formula  symmetry  case  functional  remark  result  measured
YSc2AlN4  R3m  neutral V_Sc center (site 2 of 2), 32-atom cell, μ_i = μ_i(pure element)  MACE-MPA-0 (machine-learned potential)  -  defect formation enthalpy ΔH_f 7.88 eV  -
HfZrS4  C2/m  nanosheet, number of layers: 1  HSE06@PBE  -  calculated E_g 2.04 eV  -
WGeSi  I4mm  (110)-oriented surface, d_slab = 11.5 Å  rev-vdW-DF2  doubtful: it includes the strain energy of another functional's geometry  specific surface energy 2.26 J/m^2  -
wurtzite InP  P63mc  (10-10) surface, 10.9 Å film  DFT-PBE  -  EA 4.19 eV  InP (cubic, F-43m): electron affinity 4.4 eV
In2Al3P4As  Cm  Hf_In center, 1 of 6 replaced  DFT-PBEsol  doubtful: the moment doesn't fit the electron count, so bands are partly filled on this k-mesh  total magnetic moment per cell 0.664 μB; highest spin moment of any atom 0.245 μB  -
TaRuN  P4/nmm  -  PET-OMat-S (machine-learned potential)  -  average volume per atom 12.2 Å³/atom  -
α-tin monoxide  P4/nmm  (001) biaxial strain, ε_∥ = -0.75%  optB88-vdW  -  density of electronic states g(E) within roughly 0.4 eV on either side of the Fermi level 0.038 states/eV per atom  -
niobium diarsenide  C2/m  (100)-oriented surface, d_slab = 16.4 Å  DFT-PBE  -  specific surface energy 1.41 J/m^2  -